DFT results

compound  space group  system  theory  remark  result
amorphous InGaZnO4 with a low mass density of 4.75 g cm⁻³  -  O atom (bonded to 2 In, 1 Ga and 1 Zn; 3.70 Å from the defect) at an O vacancy holding one H (charge -1; as H on metal; the missing O was bonded to 1 In, 1 Ga and 1 Zn; nearest metals Zn at 1.6 Å, Ga at 2.0 Å, In at 2.5 Å, Ga at 3.2 Å and Zn at 3.7 Å)  DFT-r2SCAN  not checked against measurements; a learned potential made the glass; metals trap two of the electrons, and in HSE06 such forms are almost never as stable as charge +1; without the cell's charged background, about 0.2 eV higher per unit of positive charge; with the core hole its sign may differ  O 1s XPS binding energy shift (initial-state approximation) referenced to the mean of all O sites in the defect-free film -0.15 eV; O 1s binding energy shift in the initial-state approximation, relative to the same atom without the defect -0.43 eV
hydroxylated h-La2O3(0001) with 10.0 OH nm⁻²  -  Hf atom (in C4H12HfN2; bonded to 2 N, and to 3 O of the surface) of the adsorbed product of the step O-H* + O-Hf(NMe2)3* → (O)2Hf(NMe2)2* + HNMe2 (earlier: Hf(NMe2)4 binds at O-H and loses NMe2 as HNMe2), coverage 0.83 per nm²  r2SCAN on r2SCAN+rVV10 geometries  one of several forms of this termination; the surface is metastable, as it has a lower form; the product may have lower forms  ground-state QTAIM charge of Hf 2.45 e
surface reaction SiFCH3(a) → SiCH3(a) + F(a) on the Si termination of hexagonal MoSi2(10-11)  -  -  harmonic transition-state theory on rev-vdW-DF2  this method missed its lab check on barriers  log10(k_f/s⁻¹) at 200 °C 8.3; log10(k_f/s⁻¹) at 300 °C 9.0; log10(k_f/s⁻¹) at 400 °C 9.5; 300 °C reverse rate constant per site at unit coverages, log10(k/s⁻¹) 7.6
scandium trialuminide  #221  interstitial Ar (Ar_i) diffusion, at rest Ar takes a site of Al and pushes that atom out, at the highest saddle for diffusion in three dimensions, Ar next to 3 Al and 2 Sc, host Al displaced off the lattice sites  DFT-r2SCAN  -  shortest Ar-Al interatomic distance 2.20 Å; shortest Ar-Sc interatomic distance 2.49 Å; Ar offset from the closest perfect-lattice Al position (a vacancy) 1.08 Å; argon hopping distance 4.09 Å